Simulation summary

LAK on r2SCAN geometries gives an O atom (bonded to 1 In, 1 Ga and 2 Zn; 2.76 Å from the defect) at an O vacancy (charge +2; the missing O was bonded to 1 In and 2 Ga; nearest metals Ga at 2.1 Å, In at 2.2 Å, Ga at 2.4 Å, Zn at 3.0 Å and Ga at 3.0 Å) in a-InGaZnO4 (cooling rate 270 K/ps) (remark: such values missed their lab check; a learned potential made the glass; includes a lasting rearrangement of the glass) a quadrupole coupling C_Q of ¹⁷O of -3.49 MHz.